Simulation summary

Task: estimate the PBEsol + transition-state theory with r2SCAN vibrations result for the Ir surface vacancy at the fcc Ir (311) surface (ideal cut) (remark: the same calculation in r2SCAN missed its lab check on pure metals' adatoms).
Answer: log₁₀(D<sub>∥</sub> / cm² s⁻¹) of the defect at 300 °C, parallel to [0-11] -19.0, base-10 logarithm of the surface mass-transport coefficient δD in cm³ s⁻¹ in the [0-11] direction at 100 °C -45.0, base-10 logarithm of the surface mass-transport coefficient δD in cm³ s⁻¹ in the [0-11] direction at 300 °C -32.6 and base-10 logarithm of the surface mass-transport coefficient δD in cm³ s⁻¹ in the [0-11] direction at 400 °C -29.1

Q: What does r2SCAN ΔSCF on r2SCAN+rVV10 geometries give for a C atom (in C3H9Si; bonded to 3 H and Si; C-Si 1.87 Å) of the adsorbed product of the step SiMe3(NMe2) → SiMe3* + NMe2* on bare TiO<sub>2</sub> rutile (110) surface (coverage 0.87 per nm²) (remark: its lab check passed, but had no case like this; the product may have lower forms)?
A: The E<sub>B</sub>(C 1s) (adsorbate-free surface E<sub>vac</sub> = 0, calibrated to one experimental line) is 289.78 eV.

Q: What does ωB97X-D3(BJ) give for gaseous SiEtF2 (name: ethyldifluorosilicon)?
A: The centre-to-ligand Si–C distance is 1.872 Å, the centre-to-ligand Si–F distance is 1.606 Å, the C-Si-F bond angle is 108 deg and the ∠F–Si–F is 106 deg.

Task: estimate the harmonic transition-state theory on rev-vdW-DF2 result for the CH<sub>2</sub>CH + O → CH<sub>2</sub>C + OH reaction with all species adsorbed on Rh(111) (remark: this method missed its lab check on barriers).
Answer: log10(k<sub>f</sub>/s⁻¹) at 200 °C, per site at unit coverages 2.5, log10(k<sub>f</sub>/s⁻¹) at 300 °C, per site at unit coverages 4.4, log10(k<sub>f</sub>/s⁻¹) at 400 °C, per site at unit coverages 5.8 and log10 of the reverse reaction rate per site in s⁻¹ at unit coverages and 300 °C 2.7

Q: What does LC-ωPBE-D3(BJ)/SMD//B3LYP-D4 give for aqueous-phase Si–N bond cleavage by H2O, aided by F⁻, in the SiN_x model cluster Si(NH<sub>2</sub>)<sub>3</sub>-N(SiH<sub>3</sub>)<sub>2</sub> (3 further explicit waters, etchant at 1 mol/L, associative path) (remark: this method missed its lab check)?
A: The G(reactant complex) − G(separated reactants) at 25 °C is 27.1 kJ/mol, the G<sub>rel</sub> of the 1st TS (Si–O formation with 2-fold H transfer, 25 °C, separated reactants as reference) is 87.2 kJ/mol, the ΔG<sub>IM</sub> relative to the sum of the isolated reactants (adduct intermediate, T = 25 °C) is 10.2 kJ/mol, the relative Gibbs energy of TS2 at 25 °C (Si-N cleavage and 2 H transfers, separated reactants set to zero) is 86.2 kJ/mol and the ΔG(separated reactants → product complex) at 25 °C is -14.2 kJ/mol.

Task: estimate the r²SCAN result for O on Sb's site at the intrinsic stacking fault on (111) in GaSb (F-43m) (charge +1).
Answer: Bader charge on O at the site closest to the fault plane -1.28 e, d<sub>NN</sub>(O), site closest to fault plane 2.012 Å, QTAIM charge of O at a site remote from the fault -1.28 e and d<sub>NN</sub>(O) far from the fault 2.015 Å

Q: What does r2SCAN+rVV10 give for atomic Cl (one atom) on free-standing graphene with a single-ring hexavacancy lined by 6 N atoms in place of its rim carbons (at the transition state for passing through)?
A: The highest harmonic vibrational frequency of the guest (sheet fixed) is 164 cm-1 and the ω<sub>harm</sub> of the guest (2nd highest mode, fixed sheet) is 115 cm-1.

Task: estimate the r2SCAN+rVV10 result for a full inhibitor layer of 2,2,6,6-tetramethyl-3,5-heptanedione (enol) (bound by Hthd + OH* → C11H19O2* + H2O) on non-crystalline HfO<sub>2</sub> with 6.7 surface OH groups per square nanometer (1.19 nm² cell, 1.7 molecules per nm²) (remark: this method missed its lab check on layers' densities and losses; one patch of a glass that a learned potential made).
Answer: mean ΔE<sub>r</sub> per molecule -0.85 eV and adsorption reaction energy of the weakest-bound molecule in the layer (negative = exothermic) -0.82 eV

Q: What does PBE0-D3(BJ)//ωB97X-D3(BJ) give for Lu⁺ production in the gas phase through e⁻ + LuS → Lu⁺ + S + 2e⁻ (remark: not checked against measurements)?
A: The E<sub>th</sub> (thermochemical, 0 K) is 10.81 eV.

Task: estimate the rev-vdW-DF2 result for the reaction TiF* → Ti* + F* on Si-terminated C54-TiSi2(111) (remark: this method puts whole depositions too far uphill).
Answer: ΔE<sub>r</sub> (each adsorbed species calculated separately) 1.02 eV

Task: estimate the r2SCAN with a full core hole result for an O atom (of a hydroxyl; neighbours Zn at 2.01 Å (which has 5 O), Zn at 2.04 Å (4 O), Zn at 2.08 Å (5 O); H at 1.007 Å; 1.01 Å from the defect) at interstitial H (charge +1; as a hydroxyl; nearest metals Zn at 2.3 Å, Zn at 2.3 Å, Zn at 2.5 Å, In at 2.6 Å and In at 2.7 Å) in amorphous oxide with a metal composition of In:Ga:Zn = 3:1:2 (1 eV broadening, energy scale calibrated to ZnO's measured peak) (remark: not checked against measurements; a learned potential made the glass).
Answer: oxygen K-shell absorption cross-section σ at the spectrum's only peak 1.45 Mb

Q: What does rev-vdW-DF2 give for Al(CH3CH(CH2)CH3)2(dmap) adsorbed on Al/Ni-terminated NiAl(110) (dmap: 1-dimethylamino-2-propoxide)?
A: The Al–O bond distance in the adsorbate is 1.91 Å, the C–O bond distance in the adsorbate is 1.45 Å and the longest carbon-nitrogen bond length in the adsorbate is 1.49 Å.

Task: estimate the B2GP-PLYP-D3(BJ)//ωB97X-D3(BJ) result for the gas-phase dissociative ionization e⁻ + ZnMeCl → ZnCl⁺ + CH3 + 2 e⁻ (remark: not checked against measurements).
Answer: E<sub>th</sub> (thermochemical, 0 K) 12.05 eV

Q: What does r²SCAN give for the Σ99 (771)[1-10] symmetric tilt grain boundary in diamond-cubic Si (remark: a lower structure may exist; may depend on the cell's size)?
A: The distance of closest approach between Si atoms is 2.28 Å.

Q: What does r2SCAN+rVV10 give for one CO2 molecule in densified amorphous SiO2 (at one cell's lowest site, centred 2.01 Å from the nearest atom of the undisturbed glass, closest contact C to O 2.47 Å, at rest) (remark: the glass is a bond-switching model)?
A: The highest harmonic frequency of the guest (host atoms fixed) is 2410 cm-1, the harmonic vibrational frequency of the guest's 2nd highest mode with the glass atoms frozen is 1350 cm-1, the 3rd highest harmonic vibrational wavenumber of the guest in the rigid glass is 630 cm-1, the harmonic vibrational frequency of the guest's 4th highest mode with the glass atoms frozen is 610 cm-1, the harmonic vibrational frequency of the guest's 5th highest mode with the glass atoms frozen is 250 cm-1 and the harmonic vibrational frequency of the guest's 6th highest mode with the glass atoms frozen is 240 cm-1.

Task: estimate the r2SCAN+rVV10 result for single calcium atom on free-standing graphene with a V6 hexavacancy (one ring) (where it lands).
Answer: Bader partial charge of calcium 1.58 e, Hirshfeld atomic spin moment, Ca 0.07 μ_B, total spin moment of the cell 1.09 μ_B and nearest-neighbor Ca–C distance 2.75 Å

Q: What does ωB97M-V/C-PCM//B3LYP-D4 give for the aqueous oxidation of the Si-Si bond of SiH3-SiH3 (a cluster model of silicon) by peracetic acid with HF (3 further explicit waters, etchant at 1 mol/L, its parts already together, one-step oxidation) (remark: this method missed its lab check)?
A: The G(reactant complex) − G(separated reactants) at 25 °C is 37.7 kJ/mol, the Gibbs energy of the transition state relative to the separated reactants (2 Si-O bonds form, Si-Si breaks, O-O breaks and 4 H transfers, 25 °C) is 127.8 kJ/mol and the ΔG(separated reactants → product complex) at 25 °C is -481.1 kJ/mol.

Q: What does r2SCAN-D4//ωB97X-D3(BJ) give for the VF⁺ + O + 2e⁻ channel in electron ionization of gaseous VOF (remark: not checked against measurements)?
A: The E<sub>th</sub> (thermochemical, 0 K) is 14.06 eV.

Task: estimate the LAK + Boltzmann transport with a constant relaxation time result for SrCdGe (Pnma) (r2SCAN structure, axes b < a < c) (remark: the same calculation in r2SCAN missed its lab check on Hall coefficients for a constant mean free path; its Fermi surface is small, so slight doping could change this greatly; the mean Hall coefficient's sign depends on the scattering that is assumed).
Answer: low-field Hall coefficient R<sub>0</sub> for H ∥ a at T = 295 K 143 ×10⁻¹⁰ m³/C, ordinary Hall effect (OHE) coefficient in a weak b-axis magnetic field at 295 K (negative for electrons) 113 ×10⁻¹⁰ m³/C, ordinary Hall coefficient R<sub>0</sub> in the low-field limit (T = 295 K, H ∥ c, negative for electrons) 198 ×10⁻¹⁰ m³/C and direction-averaged initial slope dρ_H/dB of the ordinary Hall resistivity at 295 K (negative if electron-like) 151 ×10⁻¹⁰ m³/C

Task: estimate the r²SCAN result for an In atom (bonded to 5 O; 2.76 Å from the defect) at an O vacancy (charge 0; the missing O was bonded to 2 In and 2 Ga; nearest metals Ga at 1.8 Å, In at 1.8 Å, Ga at 2.2 Å, In at 2.8 Å and Ga at 3.5 Å) in amorphous ternary oxide containing indium and gallium in a mole ratio of 1 to 2 (remark: such values missed their lab check, which had only other elements; a learned potential made the glass; includes a lasting rearrangement of the glass).
Answer: ¹¹⁵In nuclear quadrupole coupling constant (C_Q) 465 MHz and asymmetry parameter of the nuclear quadrupole interaction 0.55

Q: What does r2SCAN+rVV10 give for Hf<sub>0.5</sub>Zr<sub>0.5</sub>O<sub>2</sub> doped with 12.5% W (cation-site basis) in the polar orthorhombic Pca2_1 phase, with 6.25% cation vacancies (cation-site basis) as charge compensation (stress-free, one quasi-random Zr14Hf12W4O64 cell, lowest unconstrained path found for polarization reversal in 32 formula units) (remark: the polar phase is strongly distorted)?
A: The transition-state cell volume normalised by the number of cation sites is 33.67 Å³ and the calculated electronic band gap (at the transition state) is 2.73 eV.

Q: What does scalar-relativistic r2SCAN give for an isolated neutral K–Mn atom pair (lowest electronic state found, relative to the separate atoms) (remark: not checked against measurements)?
A: The interaction energy ΔE<sub>int</sub> at 1.8 Å is 3.836 eV, the interaction energy ΔE<sub>int</sub> at 2 Å is 2.244 eV, the interaction energy ΔE<sub>int</sub> at 2.2 Å is 1.333 eV, the interaction energy ΔE<sub>int</sub> at 2.4 Å is 0.750 eV, the interaction energy ΔE<sub>int</sub> at 2.6 Å is 0.378 eV and the interaction energy ΔE<sub>int</sub> at 2.8 Å is 0.162 eV.

Task: estimate the a mean-field microkinetic model on rev-vdW-DF2 (worse than guessing on published processes) result for thermal ALD of IrAl on Al/Ir-terminated IrAl(110) from Ir(acac)(CO)2, then Al(CH3)3 (doses: 10 Pa for 2 s then 100 Pa for 10 s, with 5 s purges, acac: acetylacetonate) (remark: this model missed its lab check; growth from the precursor alone may be false; the model has no sink for the precursor's carbon, so any that stays limits growth; no growth of IrAl, with solid C favoured; that may be false, as this functional puts deposition too far uphill; the co-reactant alone keeps depositing its own metal; not yet steady).
Answer: net areal density of Al atoms added per cycle at 300 °C 0.51 atoms/nm² and net areal density of Ir atoms added per cycle at 300 °C 0.00 atoms/nm²

Q: What does optB88-vdW//rev-vdW-DF2 give for hydrogen abstraction from CH<sub>3</sub>OH* by acac*, yielding CH<sub>3</sub>O* and Hacac*, on Mo(110) (Hacac: acetylacetone (enol), acac: acetylacetonate) (remark: the same calculation in rev-vdW-DF2 missed its lab check; a lower minimum lies just before the saddle)?
A: The transition-state energy relative to the separately adsorbed reactants is 0.17 eV.

Task: estimate the HSE06 on r2SCAN+rVV10 geometries result for tetragonal (P42/nmc) Hf0.5Zr0.5O2 with Ce on 12.5% of the cation sites (stress-free, one quasi-random Hf14Zr14Ce4O64 cell) (remark: not checked against measurements).
Answer: calculated electronic band gap (counting any defect levels) 4.11 eV

Task: estimate the transition-state theory on rev-vdW-DF2//r2SCAN+rVV10 result for MoCl5 adsorbed on a full inhibitor layer of acetic acid (bound by AcOH + OH* → C2H3O2* + H2O; 4.5 per nm²) on hydroxylated m-ZrO<sub>2</sub>(-111) with 4.5 × 10¹⁴ bridging OH/cm² (1.33 nm² cell, gas at 10 Pa) (remark: not checked against measurements; with estimated vibrations).
Answer: lg θ<sub>eq</sub> for molecular adsorption at 400 °C, with no reactions considered -9.0

Task: estimate the r2SCAN+rVV10 result for Si0.5Ge0.5(100)-(2×1), with one Cl on each dimer atom, after adsorbing 19.6 O per nm² (1.23 nm² cell) (remark: a rebuilt layer, which a real surface needn't reach; one random arrangement of the alloy; this method missed its lab check on level shifts).
Answer: VBM of the upper half of the slab vs. vacuum -5.78 eV and local LUMO energy in the slab's upper half (vacuum level as zero) -4.71 eV

Q: What does ωB97X-D3(BJ) give for the transition state of the gas-phase protolysis Mo(CH2CHCH2)Cp(CO)2 + N2H4 → Mo(NH2NH)Cp(CO)2 + CH3CHCH2 (singlet path)?
A: The d(Mo–C) of the breaking bond is 2.51 Å, the breaking-bond Mo-C MBO is 0.78, the d(H–N) of the breaking bond is 1.44 Å, the breaking-bond H-N MBO is 0.30, the d(Mo–N) of the forming bond is 2.14 Å and the Mayer bond order of the incipient Mo···N bond is 0.71.

Task: estimate the HSE result for self-trapped holes (a peroxide at charge +2) in amorphous In-Zn oxide (In:Zn = 1:2) (on atoms within a few Å of an O site at the top of the valence band, originally bonded to Zn at 1.91 Å, Zn at 2.00 Å, In at 2.11 Å, Zn at 2.40 Å) (remark: a learned potential made the glass; not checked against measurements, and a related check on crystals missed; one site in one model).
Answer: charge-state transition level (2+/0) under the CBM 1.23 eV and charge-state transition level (2+/0) referenced to the VBM 0.76 eV

Q: What does HSE give for W_S point defect in suspended monolayer 2H-WS<sub>2</sub> (remark: such sites, shapes and spins missed their lab check)?
A: The overall spin moment when the charge is +1 is 1 μ_B, the overall spin moment when the charge is 0 is 2 μ_B and the overall spin moment when the charge is -1 is 3 μ_B.

Q: What does r2SCAN-D4//PBE0-D3(BJ) give for the gas-phase reaction Mg(acac)2(C2H4) → Mg(acac)2 + C2H4 (acac: acetylacetonato) (remark: not checked against measurements; a ligand is only loosely held)?
A: The DH_298 (bond dissociation enthalpy) is 13.0 kJ/mol.

Q: What does rev-vdW-DF2 give for CCCHCHC(C)CC(ads) → CHCHCC(ads) + CCCC(ads) on Ru(10-15) (remark: this method missed its lab check)?
A: The barrier height from the adsorbed reactant to the transition state is 1.29 eV.